{"compound": "model 3 of the SiO2/Si(001) interface", "system": "Si atom (bonded to 3 O at 1.64 Å and 1 Si at 2.43 Å; 1.4 Å into the amorphous SiO2 from the interface) in a stack", "method": "r2SCAN ΔSCF on HSE06 geometries", "remark": "atoms' shifts narrowly missed their lab check; one small model of the interface; the frozen core made Si's shifts 12% too large in test molecules; includes this model's interface dipole", "ΔBE(Si 2p) vs. the mean in the Si interior [eV]": 3.17}